Simulation summary

Within HSE06 hybrid DFT, carbon substituting for oxygen together with added hydrogen near the amorphous HfO₂/amorphous In₃GaZn₂O₈ interface (z = 0.5 Å into amorphous In₃GaZn₂O₈, with z = 0 at interface 1) (remark: one site in one model; one charge is only metastable; the passivant doesn't stay bonded at the defect; includes a wider rearrangement of the stack; this method missed its lab check) is found to have a (+3/+2) charge transition level above the a-In₃GaZn₂O₈ VBM of 3.49 eV.